Calculated properties

Q: What does CCSD(T)//PBE0-D3(BJ) give for the gas-phase reaction Bi(OEt)3 + NH3 → Bi(NH2)(OEt)2 + EtOH (remark: not checked against measurements; the saddle lies below the separated products; the barrier from the reactants' complex may be much higher)?
A: The activation enthalpy at 298 K (one step, from separated reactants) is 36.8 kJ/mol.

Task: estimate the r2SCAN-D4//PBE0-D3(BJ) result for the gas-phase reaction SnMe3(OtBu) → SnMe3(OH) + Me2C=CH2 (remark: not checked against measurements).
Answer: activation enthalpy at 298 K (one step) 227.2 kJ/mol

Task: estimate the ωB97M-V//PBE0-D3(BJ) result for the gas-phase reaction TiCl3(NMe2) → TiHCl3 + MeN=CH2 (remark: not checked against measurements; the saddle lies below the separated products).
Answer: activation enthalpy at 298 K (one step) 208.0 kJ/mol, Gibbs energy of activation at 298 K and 1 bar (one step) 210 kJ/mol, Gibbs energy of activation at 500 K and 1 bar (one step) 211 kJ/mol and Gibbs energy of activation at 700 K and 1 bar (one step) 212 kJ/mol

Task: estimate the ωB97M(2)//ωB97M-V result for the gas-phase reaction In(acac)3 + NH3 → In(NH2)(acac)2 + Hacac (acac: acetylacetonato) (remark: not checked against measurements; the saddle lies below the separated products; the barrier from the reactants' complex may be much higher).
Answer: activation enthalpy at 298 K (one step, from separated reactants) 86.3 kJ/mol

Task: estimate the ωB97M(2)//PBE0-D3(BJ) result for the gas-phase reaction Al(C2H5)2(EtCp) → Al(cyclo[C(CH2CH2)CHCHCHCH])(C2H5) + C2H6 (remark: the same calculation in ωB97M-V missed its lab check on main-group barriers).
Answer: activation enthalpy at 298 K (one step) 210.6 kJ/mol

Task: estimate the CCSD(T)//PBE0-D3(BJ) result for the gas-phase reaction SnH3(NMe2) → SnH4 + MeN=CH2 (remark: not checked against measurements).
Answer: activation enthalpy at 298 K (one step) 266.3 kJ/mol

Task: estimate the PBE0-D3(BJ) result for the gas-phase reaction P(vinyl)3 → PH(vinyl)2 + C2H2 (remark: not checked against measurements).
Answer: activation enthalpy at 298 K (one step) 278.4 kJ/mol and activation entropy at 298 K and 1 bar (one step) -4 J/(mol K)

Q: What does ωB97M-V//PBE0-D3(BJ) give for the gas-phase reaction Sb(OEt)3 + HF → SbF(OEt)2 + EtOH (remark: not checked against measurements; the reactants first form a complex; the barrier from the reactants' complex may be much higher)?
A: The activation enthalpy at 298 K (one step, from separated reactants) is -16.6 kJ/mol, the Gibbs energy of activation at 298 K and 1 bar (one step, from separated reactants) is 30 kJ/mol, the Gibbs energy of activation at 500 K and 1 bar (one step, from separated reactants) is 62 kJ/mol and the Gibbs energy of activation at 700 K and 1 bar (one step, from separated reactants) is 95 kJ/mol.